Calculated properties

DFT-HSE06 predicts that orthorhombic MgHgZn<sub>2</sub>Te<sub>4</sub> [Amm2, #38] (+1% biaxial strain in the (010) plane) has an a of 4.509 Å, a b-axis length of 8.831 Å, a unit-cell parameter c of 12.88 Å, a crystallographic density D<sub>x</sub> of 5.609 g/cm³, a mean nearest-neighbour (NN) spacing of 2.719 Å and a smallest first-neighbour distance of magnesium of 2.794 Å.
DFT-r2SCAN gives orthorhombic NbCu<sub>2</sub>CoAl<sub>2</sub> [Pmma, #51] (+1% uniaxial strain along [010]) an a of 4.199 Å, a b-axis length of 2.872 Å, a unit-cell parameter c of 13.00 Å, a crystallographic density D<sub>x</sub> of 7.050 g/cm³, a mean nearest-neighbour (NN) spacing of 2.489 Å and a smallest first-neighbour distance of copper of 2.445 Å.
DFT-HSE06 predicts that orthorhombic BaSr<sub>3</sub>SeTe<sub>3</sub> [Amm2, #38] has an a of 4.714 Å, a b-axis length of 13.40 Å, a unit-cell parameter c of 9.447 Å, a crystallographic density D<sub>x</sub> of 4.796 g/cm³, a mean nearest-neighbour (NN) spacing of 3.284 Å and a smallest first-neighbour distance of barium of 3.319 Å.
r2SCAN+rVV10 gives orthorhombic ordered Mo<sub>0.25</sub>W<sub>0.75</sub>Te<sub>2</sub> [Imm2, #44] (-1% biaxial strain in the (010) plane) an a of 3.511 Å, a b-axis length of 28.60 Å, a unit-cell parameter c of 6.081 Å, a crystallographic density D<sub>x</sub> of 9.074 g/cm³, a mean nearest-neighbour (NN) spacing of 2.719 Å and a smallest first-neighbour distance of tungsten of 2.718 Å.
DFT-r2SCAN predicts that tetragonal Zr<sub>2</sub>MnZn [P4/mmm, #123] (at 7.5 GPa) has an a of 4.478 Å, a unit-cell parameter c of 3.252 Å, a crystallographic density D<sub>x</sub> of 7.711 g/cm³, a mean nearest-neighbour (NN) spacing of 2.767 Å, a smallest first-neighbour distance of zirconium of 2.767 Å and a distance from zirconium to the furthest atom in its first coordination sphere of 2.767 Å.
DFT-r2SCAN gives MnCoPd2Ni8 [P-1] (+1.6% biaxial strain in the (001) plane) an a of 5.239 Å, a b-axis length of 5.689 Å, a unit-cell parameter c of 5.706 Å, a crystallographic density D<sub>x</sub> of 9.258 g/cm³, a mean nearest-neighbour (NN) spacing of 2.470 Å and a smallest first-neighbour distance of palladium of 2.517 Å.
DFT-HSE06 predicts that tetragonal MgHg<sub>2</sub>ZnTe<sub>4</sub> [P-4m2, #115] (+0.5% uniaxial strain along [001]) has an a of 4.541 Å, a unit-cell parameter c of 12.92 Å, a crystallographic density D<sub>x</sub> of 6.240 g/cm³, a mean nearest-neighbour (NN) spacing of 2.764 Å, a smallest first-neighbour distance of mercury of 2.832 Å and a distance from mercury to the furthest atom in its first coordination sphere of 2.834 Å.
r2SCAN+rVV10 gives rhombohedral PtNiF<sub>2</sub> [R-3m, #166] (+1.2% biaxial strain in the (0001) plane) an a of 2.781 Å, a unit-cell parameter c of 25.64 Å, a crystallographic density D<sub>x</sub> of 8.462 g/cm³, a mean nearest-neighbour (NN) spacing of 2.168 Å, a smallest first-neighbour distance of fluorine of 1.964 Å and a distance from fluorine to the furthest atom in its first coordination sphere of 1.964 Å.